rhombohedral CaPtF6(01-12) covered by cubic MgAl2O4(111) / r2SCAN+rVV10 with HSE06 band edges / band offset VBM(MgAl2O4) − VBM(CaPtF6) 0.946 eV / band offset CBM(MgAl2O4) − CBM(CaPtF6) 3.57 eV
MoSi [#198] / r²SCAN / elastic shear modulus 128 GPa / tensile modulus 322 GPa
1L-ZrSe2/1L-HfSSe / HSE06 with r2SCAN's spin-orbit shift / calculated energy gap of HfSSe 1.41 eV / calculated energy gap of ZrSe2 1.08 eV
film of α-Tl(10-10) on tetragonal Sr3Ti2O7(001) / r2SCAN+rVV10 (remark: this method failed a lab check: work of separation) / work per unit area to separate the interface into two free surfaces 0.526 J m-2
film of delafossite PtCoO2(0001) on polar orthorhombic ZrO2(210) / r2SCAN+rVV10 (remark: this method failed a lab check: work of separation) / work per unit area to separate the interface into two free surfaces 2.75 J m-2
PtTe2/monolayer TiS3 / r2SCAN+rVV10 / work per unit area to rigidly separate the interface 0.317 J m-2 / interlayer spacing at the contact 3.39 angstrom / contact work function 4.38 eV / vacuum-level shift ΔE_vac upon sheet adsorption 0.634 eV
α-CaF2(111) covered by cubic Ge(111) / r2SCAN+rVV10 with HSE06 band edges / band offset VBM(Ge) − VBM(CaF2) 4.88 eV / band offset CBM(Ge) − CBM(CaF2) -3.94 eV
Im-3m Nb(110) on Cmcm TiSi2(021) / r2SCAN+rVV10 / work per unit area to separate the interface into two free surfaces 3.90 J m-2 / shortest interfacial contact distance 2.46 angstrom / Φ(Nb) − Φ(TiSi2) -0.124 eV
antifluorite Be2C(111) covered by hexagonal WS2(0001) / r2SCAN+rVV10 with HSE06 band edges / band offset VBM(WS2) − VBM(Be2C) -0.570 eV / band offset CBM(WS2) − CBM(Be2C) -0.975 eV
Fd-3m LuIr2(100) on Cmc21 Ca3Ti2O7(100) / r2SCAN+rVV10 / shortest interfacial contact distance 2.00 angstrom / interface dipole Δ 2.34 eV
film of orthorhombic Sr3P4(010) on trigonal BaMg2P2(0001) / r2SCAN+rVV10 / work per unit area to separate the interface into two free surfaces 0.694 J m-2 / shortest interfacial contact distance 2.59 angstrom / interface dipole Δ -0.415 eV
film of cubic K2Se(110) on rhombohedral RbLaSe2(10-14) / r2SCAN+rVV10 / work per unit area to separate the interface into two free surfaces 0.403 J m-2 / shortest interfacial contact distance 3.06 angstrom / interface dipole Δ -0.627 eV
1L-GaSe/1L-HfS3 / HSE06 with r2SCAN's spin-orbit shift / calculated energy gap of HfS3 1.94 eV / calculated energy gap of GaSe 2.98 eV
pyrochlore-type La2Zr2O7(110) covered by SiC(110) [F-43m] / r2SCAN+rVV10 with HSE06 band edges / band offset VBM(SiC) − VBM(La2Zr2O7) 1.34 eV / band offset CBM(SiC) − CBM(La2Zr2O7) -1.99 eV
tetragonal AgInS2(101) covered by monoclinic AlWO4(20-1) / r2SCAN+rVV10 with HSE06 band edges / band offset VBM(AlWO4) − VBM(AgInS2) -1.64 eV / band offset CBM(AlWO4) − CBM(AgInS2) -0.766 eV
film of monoclinic Y2MoO6(100) on cubic CeO2(110) / r2SCAN+rVV10 / work per unit area to separate the interface into two free surfaces 0.995 J m-2 / shortest interfacial contact distance 2.20 angstrom / interface dipole Δ 1.85 eV
film of orthorhombic TiSi(001) on hexagonal CdS(11-20) / r2SCAN+rVV10 / shortest interfacial contact distance 2.27 angstrom / interface dipole Δ -0.401 eV
Al0.1875Ga0.8125N/In0.1875Al0.4375Ga0.375N on Al0.1875Ga0.8125N(0001) / HSE06 + SOC (remark: this method failed a lab check: barrier for holes) / band offset VBM(Al0.1875Ga0.8125N) − VBM(In0.1875Al0.4375Ga0.375N) -0.0774 eV
NiVTe2 [P-3m1] / r²SCAN / volume per atom 21.2 Å³ per atom
HfO2–WSi3 interface / r²SCAN (remark: a learned potential made the glass; this method failed a lab check: effective work function on HfO₂) / Φm,eff 3.89 eV
film of rock-salt NbN(100) on orthorhombic LaAsTe(001) / r2SCAN+rVV10 / shortest interfacial contact distance 2.62 angstrom / interface dipole Δ -0.770 eV
film of hexagonal LiPd(10-11) on H-phase Ti2AlN(0001) / r2SCAN+rVV10 / work per unit area to separate the interface into two free surfaces 3.49 J m-2 / shortest interfacial contact distance 2.46 angstrom / Φ(LiPd) − Φ(Ti2AlN) -1.17 eV
Fm-3m AgCl(100) on R-3m SnSb2Te4(0001), fit 2 / r2SCAN+rVV10 / work per unit area to separate the interface into two free surfaces 0.430 J m-2 / shortest interfacial contact distance 2.95 angstrom / interface dipole Δ 0.757 eV
R-3m PtCoO2(11-20) on P42/mnm MgSb2O6(100) / r2SCAN+rVV10 with HSE06 band edges (remark: this method failed a lab check: a barrier's change between two metals on one substrate) / Schottky barrier Φn 0.819 eV / Schottky barrier Φp 2.45 eV
film of orthorhombic FeAl3Si2(001) on defect chalcopyrite ZnIn2Te4(100) / r2SCAN+rVV10 (remark: this method failed a lab check: work of separation) / work per unit area to separate the interface into two free surfaces 1.21 J m-2
LaInO3/SrZrO3, strained to BaSn0.5Ti0.5O3 (001) / a dielectric-dependent hybrid + SOC / band offset VBM(LaInO3) − VBM(SrZrO3) 0.691 eV / calculated energy gap of LaInO3 4.87 eV / calculated energy gap of SrZrO3 5.91 eV
cubic HfO2(111) covered by hexagonal AlN(0001)B, coincidence cell 2 / r2SCAN+rVV10 with HSE06 band edges / band offset VBM(AlN) − VBM(HfO2) 0.587 eV / band offset CBM(AlN) − CBM(HfO2) 0.799 eV
film of cubic Ir(111) on hexagonal Li3P(0001) / r2SCAN+rVV10 / shortest interfacial contact distance 2.33 angstrom / interface dipole Δ 2.71 eV
Pnnm NiSb2(010) on R-3m MgAl2Se4(0001) / r2SCAN+rVV10 with HSE06 band edges (remark: this method failed a lab check: a barrier's change between two metals on one substrate) / Schottky barrier Φn 1.05 eV / Schottky barrier Φp 0.910 eV
cubic LaS(100) on top of cubic PbS(100) / r2SCAN+rVV10 with HSE06 band edges (remark: this method failed a lab check: a barrier's change between two metals on one substrate) / Schottky barrier Φp 1.17 eV
cubic antiperovskite Na3OCl(110) covered by cubic BaF2(110) / r2SCAN+rVV10 with HSE06 band edges / band offset VBM(BaF2) − VBM(Na3OCl) -3.79 eV / band offset CBM(BaF2) − CBM(Na3OCl) 1.39 eV
orthorhombic InGaN2(100) [wurtzite (11-20)] covered by tetragonal AlInAs2(112) [zincblende (110)] / r2SCAN+rVV10 with HSE06 band edges / band offset VBM(AlInAs2) − VBM(InGaN2) 0.990 eV / band offset CBM(AlInAs2) − CBM(InGaN2) 0.793 eV